DFT results

According to r2SCAN+rVV10, Ti(NO3)4 (P21/c) has a bulk modulus of 13 GPa.
According to r2SCAN+rVV10, Hg3TaW2S6 (Amm2) has a bulk modulus of 51 GPa.
According to r2SCAN+rVV10, Mg4Zr7N11 (C2/m) has a bulk modulus of 222 GPa.
According to r2SCAN+rVV10, F4 N2 O2 Zn1 (Pmmn) has a bulk modulus of 51 GPa.
As measured, ZrN (Fm-3m) has a bulk modulus of 248 GPa. At the r2SCAN+rVV10 level, zirconium nitride (P6₃/mmc) shows a bulk modulus of 263 GPa.
At the r2SCAN+U level, Mo1 O4 Pb2 (Pc) shows a bulk modulus of 31 GPa.
At the r2SCAN+rVV10 level, InGaAl2Sb4 (P-42m) shows a bulk modulus of 54 GPa.
According to r2SCAN+U, Ni2 O8 Pd3 (R-3m) has a bulk modulus of 103 GPa.
At the r2SCAN level, Dy3LuO6 (Ia-3) shows a bulk modulus of 157 GPa.
At the r2SCAN level, Po1 Ru1 Zr1 (F-43m) shows a bulk modulus of 136 GPa.
According to r2SCAN+U, Li6Mg3CrGe2O12 (Pm) has a bulk modulus of 90 GPa.
At the r2SCAN level, barium trisulfide (P-42₁m) shows a bulk modulus of 38 GPa.
According to r2SCAN, B1 Mo1 Re1 (Fmmm) has a bulk modulus of 354 GPa.
According to r2SCAN+U, delafossite copper scandium oxide (R-3m) has a bulk modulus of 148 GPa.
At the PBEsol level, Ru3 Sc1 Ti2 (P4/mmm) shows a bulk modulus of 205 GPa.
According to r2SCAN+U, SrThV2O8 (P21/c) has a bulk modulus of 100 GPa.